Calculated properties

Crystal, System, Method, Remark, Result
bare monoclinic ZrO2(-111), "O atom (bonded to H and O; donating an H bond to O) of intact adsorbed H2O2, coverage 0.75 per nm²", r2SCAN ΔSCF on r2SCAN+rVV10 geometries, "its lab check passed, but had no case like this; at best metastable, as a reacted form is lower", initial-state O 1s chemical shift referenced to the substrate signal 1.64 eV
antiferrodistortive SrTiO₃, "Re substituting for Ti, charge +3, atom: O with 1 Re at 1.87 Å, 1 Ti at 2.13 Å and 4 Sr at 2.75 to 2.93 Å, 1.9 Å from the defect", r2SCAN ΔSCF, such values missed their lab check, initial-state O 1s binding-energy shift with respect to the corresponding site in the pristine crystal 1.23 eV
(101) face of alpha-cristobalite SiO₂ carrying 4.9 hydroxyls per square nanometre as single silanols, "surface O atom (bonded to Si, and to Sb of the adsorbate; 0.4 Å below the adsorbate-free surface's top heavy atom) beside the adsorbed product of the step O-SbCl2* + Se(SiMe3)2 → O-SbCl(Se(SiMe3))* + SiMe3Cl (earlier: SbCl3 binds at O-H and loses Cl as HCl), surface coverage 0.61 nm⁻²", r2SCAN ΔSCF on r2SCAN+rVV10 geometries, "its lab check passed, but had no case like this; the product may have lower forms", initial-state O 1s chemical shift referenced to the substrate signal -0.33 eV
"hydroxylated monoclinic HfO2(-111), with 2.3 terminal OH, 2.3 bridging OH and 2.3 H2O per nm²", "O atom (bonded to O and 2 Hf of the surface) of adsorbed atomic O, coverage 0.76 per nm²", r2SCAN ΔSCF on r2SCAN+rVV10 geometries, not checked against measurements, O 1s initial-state shift vs. O bound to 2 H in H₂O(g) 1.21 eV
bare Cu2O(111), "O atom (bonded to H and C; donating 2 H bonds to O) of intact adsorbed acetylacetone (enol), coverage 0.81 per nm²", r2SCAN ΔSCF on r2SCAN+rVV10 geometries, "not checked against measurements; another termination may be more stable; the surface is metastable, as it has a lower form; includes a rearrangement of the slab", initial-state part of the O 1s shift (relative to O bonded to H and C in gaseous Hacac) 1.58 eV
"amorphous Si₂N₂O surface bearing 1.7 NH₂, 3.4 OH and 3.4 NH nm⁻²", "O atom (in HO2; bonded to O, and to Si of the surface) of the adsorbed product of the step NH2* + H2O2 → OOH* + NH3, surface coverage 0.85 nm⁻²", r2SCAN ΔSCF on r2SCAN+rVV10 geometries, "its lab check passed, but had no case like this; one small patch, and a learned potential made the glass; the surface is metastable, as it has a lower form; the product may have lower forms", initial-state O 1s chemical shift referenced to the substrate signal 1.46 eV
"CoSi₂(111) (bare, Si-Co-Si termination)", "O atom (bonded to C; one of 7 alike) of intact adsorbed Co2(CO)8, surface coverage 0.91 nm⁻²", r2SCAN ΔSCF on r2SCAN+rVV10 geometries, "not checked against measurements; at best metastable, as a reacted form is lower", "initial-state part of the O 1s shift (relative to O bonded to C in gaseous Co2(CO)8, a mean over 6 such atoms, after adding the adsorbate-free surface's work function) 0.33 eV"
bare (010)-oriented β-Ga₂O₃ surface, "O atom (bonded to C; O-C 1.13 Å) of intact adsorbed Mo(CO)6, surface coverage 0.73 nm⁻²", r2SCAN ΔSCF on r2SCAN+rVV10 geometries, "not checked against measurements; the surface is metastable, as it has a lower form", initial-state part of the O 1s shift (relative to O bonded to C in gaseous hexacarbonylmolybdenum) 1.56 eV
bilayer of a-ZrO₂ on top of a-Al₂O₃, O atom (bonded to 3 Zr at 2.01 to 2.17 Å; 2.4 Å from the defect's centre; 1.5 Å into the amorphous ZrO2 from the interface) at an O vacancy (charge -1; spin moment 1 μB; 0.1 Å into the amorphous Al2O3 from the interface) in a stack, PBEsol ΔSCF on HSE06 geometries, atoms' shifts narrowly missed their lab check; one small model of the interface, "O 1s ΔBE, initial-state part (with defect minus without, same atom) 0.02 eV; screening part of the defect-induced O 1s core-level shift (same atom, with vs. without the defect) 0.01 eV"